First-principles data

[r²SCAN] amorphous phase of InGaZnO4 (270 K/ps quench), Ga atom (bonded to 5 O; to 6 O without the defect; 2.25 Å from the defect) at interstitial H (charge -1; as a hydroxyl; nearest metals Ga at 2.2 Å, Ga at 2.3 Å, Ga at 2.6 Å, Zn at 2.7 Å and Ga at 2.8 Å) (remark: not checked against measurements; a learned potential made the glass; metals trap two of the electrons, and in HSE06 such forms are almost never as stable as charge +1; includes a lasting rearrangement of the glass; without the cell's charged background, about 0.2 eV higher per unit of positive charge; with the core hole its sign may differ): Ga 1s XPS binding energy shift (initial-state approximation) referenced to the mean of all Ga sites in the defect-free film = 0.50 eV, initial-state ΔBE(Ga 1s) vs. the same atom without the defect = 0.64 eV